Computed values

Ir1 Ta4 [I4/m], Cu dopant on an Ir site (Cu_{Ir}), 1 in 5
functional: DFT (r2SCAN)
a-axis lattice constant: 7.197 angstrom
c: 3.310 angstrom
mean distance between the dopant and its 8 nearest neighbours: 2.786 angstrom
volume change per atom: -0.089 %

zinc-blende BeSe [F-43m], P substituting for Be, 1 in 27
functional: DFT (LDA)
remark: doubtful: it includes the strain energy of another functional's geometry
substitution energy E_sub: 4.89 eV